Computed values

HSE06 ΔSCF on r2SCAN+rVV10 geometries gives a surface Zr atom (bonded to 6 O, and to Cl of the adsorbate; 1.1 Å below the adsorbate-free surface's top heavy atom) beside reacted SiMe3Cl (split into C3H9Si (on O) and Cl (on Zr)) on clean (001) face of ZrO2 in the monoclinic phase (adsorbed at a surface density of 0.93 × 10¹⁴ per cm²) (remark: its lab check passed, but had no case like this; the surface is metastable, as it has a lower form; its calibration, in a metal, may not carry over; other products may be lower; less sure for a transition metal in a compound) a BE(Zr 3d5/2) relative to E_vac of the surface prior to adsorption (single-line experimental calibration) of 187.14 eV.